First-principles data

Al4NiCo in R-3m was studied in DFT-LDA, where its volume equals 14.4 A^3/atom. SnTiSr2O6 in I4/m was studied in LDA+U, where its volume equals 12.4 A^3/atom.